r2SCAN gives CuPaCl6 [P1] (spin polarization neglected) an enthalpy of formation of -1.76 eV/atom.

HSE06 predicts that SrHgS2 [R-3m] has an enthalpy of formation of -1.28 eV/atom.

phonons alone in PBEsol, at 300 K gives ScZrHg [I4mm] an electron mean free path at 300 K of 6.4 nm.

r2SCAN predicts that NdReOsB2 [F222] (remark: 4f moments left out) has a magnetic moment per atom of 0.00 μ_B/atom.

HSE06+D3 gives AgGa2SbTe2 [Cmc2_1] a calculated band-gap energy of 0.77 eV.

r2SCAN+rVV10 predicts that Cs2UCl6 [P-3m1] (remark: the magnetic order is undecided) has a largest atomic magnetic moment of 1.87 Bohr magnetons, a Js of 0.08 T and an energetic preference for ferromagnetism over the lowest-lying alternative ordering of 0.0 meV per magnetic atom.

r2SCAN predicts that BaTeO3 [P2_1/m] has an ε_elec from r2SCAN of 3.64.

r2SCAN+rVV10 gives Hf2BBi [R-3m] an atomic volume of 19.2 Å³/atom.

linear response in r2SCAN predicts that SrAuAl [P2_13] has an EPC constant λ calculated with r2SCAN of 0.19.

r2SCAN, of the electrons alone, at long wavelengths predicts that corundum-type Mg4Ta2O9 has a real part of the refractive index of 1.895 and a birefringence δ of 0.019.

r2SCAN+rVV10 gives K3NbWO7 [P21/m] a density of 4.52 g/cm3, an energy above the lowest-energy combination of other phases of 50 meV/atom and an E_coh per atom of 5.68 eV/atom.

r2SCAN predicts that Ba3PCl3 [Pm-3m] has a calculated EP at the smallest direct gap of 1.01 eV.

r2SCAN predicts that Ba4Pd4P3 [R3] has an atomic volume of 27.0 Å³/atom.

When Ga2O3 (β, C2/m) is measured, the electronic permittivity is 3.6. r2SCAN predicts that Ga2O3 [Cmc2_1] has a high-frequency dielectric constant ε∞ of 3.04.

r2SCAN predicts that PbBeGeO4 [Cm] has a high-frequency dielectric constant ε∞ of 3.75, a minimum optical phonon frequency at q = 0 of 60 cm^-1, a highest phonon frequency at Γ with the non-analytical term correction of 902 cm^-1 and an average polar-mode frequency ⟨ω⟩ of 78 cm^-1.

r2SCAN gives ZnPtTeO6 [P321] a density of 8.05 g/cm3 and an energy above the lowest-energy combination of other phases of -20 meV/atom.

r2SCAN predicts that CsRuIrAs2 [I-4m2] has a phonon-limited resistivity along the most conductive direction at 300 K of 17.19 micro-ohm cm, a ρ_max/ρ_min over crystal directions of 60.94, an electrical resistivity due to phonon scattering at 77 K, calculated with Ziman's formula and the r2SCAN functional of 4.41 micro-ohm cm, a temperature coefficient of the phonon-limited resistivity at 300 K in r2SCAN of 0.36 % per K, a Drude relaxation time at 300 K (r2SCAN) of 26.6 fs and a r2SCAN plasma frequency of 2.68 eV.

a learned potential, on a structure that the potential relaxed and DFT didn't predicts that ZnIrReO6 [P312] has a mean atomic volume of the structure optimised with a machine-learned potential and not with DFT of 10.76 Å³/atom, a ΔEf with both energy and relaxation from an ML potential instead of DFT of -1.275 eV/atom and a MLP-predicted formation energy with respect to competing phases for a structure relaxed by the MLP only, without DFT of 149 meV/atom.

r2SCAN gives MoSi2-type Ti2Zn an atomic volume of 16.1 Å³/atom.

As measured, MgBr2 (P-3m1) has a band gap of 8.2 eV. HSE06 predicts that MgBr2 [P-3m1] has a calculated band-gap energy of 5.58 eV.

r2SCAN predicts that Cs4CaF6 [R-3c] has a static εr of 8.0.

PBEsol predicts that KPdPb [P2_1/m] has a phonon-limited resistivity along the most conductive direction at 300 K of 28.55 micro-ohm cm, a ρ_max/ρ_min over crystal directions of 37.11, a resistivity due to phonon scattering at 77 K, calculated with Ziman's formula of 13.69 micro-ohm cm, a phonon-limited TCR at 300 K of 0.337 % per K, an electron mean free time in the Drude model at 300 K of 9.3 fs and a PBEsol plasma energy of 3.02 eV.

r2SCAN predicts that NbRhZn2 [Fm-3m] (remark: the magnetic order is undecided) has a magnetic moment per atom of 0.06 μ_B/atom.

r2SCAN+rVV10 predicts that Zr2O3(C4O4) [Cmmm] has a density of 2.94 g/cm3, an energy above the lowest-energy combination of other phases of 306 meV/atom and an E_coh per atom of 6.75 eV/atom.